First-principles data

2H-AlN, Li_Al–S_N complex, charge +2, spin 3/2, about C3v symmetry, nucleus: Al with 4 N at 1.87 to 1.89 Å, 1.89 Å from the atom with the most spin, mean of 6 alike
functional: DFT-HSE06
remark: the ground state is unsure; the sign means little, as η is near 1
quadrupole coupling constant C_Q(²⁷Al): -3.60 MHz
η_Q: 0.96

alpha-Al₂O₃, Y_Al–Zr_Al complex, charge -1, spin 1, about C1 symmetry, nucleus: Al with 6 O at 1.84 to 2.02 Å, 3.55 Å from the atom with the most spin
functional: DD-PBE0 on HSE06 geometries
quadrupole coupling constant C_Q(²⁷Al): -7.55 MHz
Voronoi spin population of the atom: 0.004 electrons